DFT results

Rh(C2H4)2(acac) adsorbed on Rh(111) precovered with 1.3 acac per nm², 1.57 nm² cell, acac: acetylacetonate by r2SCAN+rVV10//rev-vdW-DF2 (remark: the same calculation in rev-vdW-DF2 missed its lab check on clean surfaces; it may split as it lands; the slab's lower magnetic state isn't used) => change in adsorption energy from the clean surface (positive if weaker) 0.17 eV
CH2 adsorbed on Ir(111) precovered with 2.5 Me-amd per nm², 1.61 nm² cell, Me-amd: N,N'-dimethylacetamidinate by rev-vdW-DF2 (remark: this method missed its lab check on clean surfaces; an adsorbed state may be short-lived; the clean surface's cell may differ in width) => change in adsorption energy from the clean surface (positive if weaker) 0.13 eV